First-principles data

r2SCAN+U predicts that monoclinic Cr1 Fe3 O6 in Cc has a calculated minimum direct band gap of 2.09 eV.
HSE06 gives trigonal Ag1 Sc1 Te2 in P3m1 a cell volume per atom of 29.4 Å³/atom.
HSE06 predicts that PbThO3 in P4/nmm has a calculated energy band gap of 3.19 eV.
r2SCAN+D3 gives orthorhombic Br1 O1 Y1 in Cmcm a cell volume per atom of 21.8 Å³/atom.